Computed values

Al(CH3CH(CH2)CH3)F2 adsorbed on Al/Ir-terminated IrAl(110) | detailed balance with unit sticking on rev-vdW-DF2 (remark: this method missed its lab check on binding energies) | log10(k_des/s⁻¹) at 200 °C: -4.4 | log10(k_des/s⁻¹) at 300 °C: -0.4 | log10(k_des/s⁻¹) at 400 °C: 2.3
HCN adsorbed on Ir(211) | detailed balance with unit sticking on r²SCAN+rVV10//rev-vdW-DF2 (remark: the same calculation in rev-vdW-DF2 missed its lab check on binding energies) | log10(k_des/s⁻¹) at 200 °C: -7.3 | log10(k_des/s⁻¹) at 300 °C: -3.2 | log10(k_des/s⁻¹) at 400 °C: -0.4